First-principles data

At the rev-vdW-DF2 level, Mo(CH2CHCHCH2)3 on the (110) surface of molybdenum precovered with 9.1 NH species per nm² (1.75 nm² cell) (remark: an adsorbed state may be short-lived; the layer has a lower arrangement that the search missed) shows a net Bader charge of the adsorbate of -1.11 e, a ΔΦ_ads of 0.41 eV and an upper end of the adsorbate's harmonic vibrational spectrum of 3101 cm⁻¹.
According to rev-vdW-DF2, (CH3)3CNH2(ads) on Rh(111) (1.9 CH3C5H4/nm² preadsorbed) (1.57 nm² cell) has a net Bader charge of the adsorbate of 0.12 e, a ΔΦ_ads of -0.36 eV and an upper end of the adsorbate's harmonic vibrational spectrum of 3313 cm⁻¹.